Calculated properties

According to r2SCAN+rVV10, C<sub>8</sub>H<sub>7</sub>FO<sub>3</sub> in C2, #5 has a NN H–O separation of 0.98 Å, a NN C–H separation of 1.08 Å, a NN C–O separation of 1.22 Å, a NN C–F separation of 1.35 Å and a shortest C–C distance of 1.38 Å. At the r2SCAN level, YAgAs2 in I4/mmm shows a NN Ag–As separation of 2.77 Å, a shortest As–As distance of 2.79 Å and a NN Y–As separation of 2.95 Å. According to r2SCAN+rVV10, LaIBr2 in Cmcm has a NN La–Br separation of 3.07 Å and a NN La–I separation of 3.24 Å. According to r2SCAN, O<sub>3</sub>PdSr in Pnma, #62 has a NN Pd–O separation of 2.03 Å and a NN Sr–O separation of 2.42 Å. According to r2SCAN, S<sub>4</sub>Zr<sub>5</sub> in I4/m, #87 has a NN Zr–S separation of 2.64 Å. At the r2SCAN+rVV10 level, Ce<sub>2</sub>I<sub>2</sub>S in R-3m, #166 shows a NN Ce–S separation of 2.87 Å and a NN Ce–I separation of 3.23 Å. According to r2SCAN, AlF<sub>6</sub>Y in Fm-3m, #225 has a NN Al–F separation of 1.80 Å and a NN Y–F separation of 2.17 Å. According to r2SCAN, MoNi<sub>2</sub>Rh<sub>2</sub> in C2/m, #12 has a shortest Ni–Ni distance of 2.54 Å, a NN Ni–Rh separation of 2.58 Å, a NN Mo–Ni separation of 2.59 Å and a shortest Rh–Rh distance of 2.60 Å. According to r2SCAN, BFeNY in P4/nmm, #129 has a NN B–N separation of 1.47 Å, a NN Fe–B separation of 2.18 Å and a NN Y–N separation of 2.38 Å. According to r2SCAN, AlCuPt<sub>6</sub> in P4/mmm, #123 has a NN Pt–Al separation of 2.74 Å, a NN Pt–Cu separation of 2.74 Å and a shortest Pt–Pt distance of 2.74 Å. At the r2SCAN level, scandium tantalate in C2/c, #15 shows a NN Ta–O separation of 1.87 Å and a NN Sc–O separation of 2.12 Å. At the r2SCAN+U+rVV10 level, Cl<sub>6</sub>RbVY in P-31c, #163 shows a NN V–Cl separation of 2.51 Å, a NN Y–Cl separation of 2.64 Å and a NN Rb–Cl separation of 3.23 Å. At the r2SCAN level, Ga<sub>4</sub>LaMg in P6/mmm, #191 shows a shortest Ga–Ga distance of 2.61 Å, a NN Mg–Ga separation of 2.97 Å and a NN La–Ga separation of 3.32 Å. According to r2SCAN, LiMg<sub>2</sub>S<sub>4</sub>Y in P2/m, #10 has a NN Mg–S separation of 2.56 Å, a NN Li–S separation of 2.62 Å and a NN Y–S separation of 2.69 Å. At the r2SCAN+U+rVV10 level, Cl<sub>4</sub>Rb<sub>2</sub>V in I4/mmm, #139 shows a NN V–Cl separation of 2.47 Å and a NN Rb–Cl separation of 3.23 Å. At the r2SCAN level, AlBa<sub>2</sub>Mg<sub>4</sub>Zn<sub>3</sub> in P-4m2, #115 shows a NN Mg–Zn separation of 2.78 Å, a NN Mg–Al separation of 2.84 Å and a NN Ba–Zn separation of 3.62 Å.